Computed values

PBEsol gives Nb$_2$VC$_2$ in C2/m a B$_0$ of 240 GPa.

PBEsol predicts that Ta$_8$Ru in I4/mmm has a B$_0$ of 222 GPa.

PBEsol predicts that YPdAs in Pnma has a B$_0$ of 122 GPa.

PBEsol predicts that CaLaCo$_4$Ge$_4$ in P4/mmm has a B$_0$ of 116 GPa.